Computed values

When Ti2AlN [R3m] is calculated with BEEF-vdW, the density of states within about 0.2 eV of the Fermi level is 0.482 states/eV per atom, the mean Fermi velocity is 3.434 10⁵ m/s, the Drude plasma energy (mean over directions) is 3.650 eV, the Drude plasma energy (in the basal plane) is 4.033 eV, the Drude plasma energy (along c) is 2.727 eV and the resistivity times mean free path, ρλ (mean over directions) is 14.57 10⁻¹⁶ Ω m².
When AlNbO4 [F-43m] (at 6 GPa) is calculated with r2SCAN, the lattice constant a is 8.126 Å, the density is 2.277 g/cm³, the mean distance to the nearest neighbour is 1.724 Å, the shortest distance from Al to its first shell of neighbours is 1.707 Å, the longest distance from Al to its first shell of neighbours is 1.707 Å and the change in volume is -5.270 %.
We ran r2SCAN on Mg2SiGeSe6 [R3] and found that its density is 4.726 g/cm³, its mean distance to the nearest neighbour is 2.516 Å, its lattice constant a is 6.485 Å, its lattice constant c is 18.03 Å and its mean distance from the Si site to its 6 nearest neighbours is 2.474 Å.
When MgCaO2 [R-3m] (-2.4% biaxial strain in the (0001) plane) is calculated with r2SCAN, the strain normal to the (0001) plane is 1.120 %.